DFT results

Within SevenNet-l3i5 (machine-learned potential), Sr₃CoC₃P₂N (Pm) is found to have an energy of mixing from Sr3CoC3N3 and Sr3CoC3P3 in the P63/m structure of 2.731 meV/atom.